Computed values

| Compound | Space group | Case | Theory | ΔE$_{sub}$ [eV] |
|---|---|---|---|---|
| Ti$_2$WO$_6$ | #21 | Sc substitutional on W (Sc$_{W}$), 1/4 substitution | DFT (r2SCAN) | -6.41 |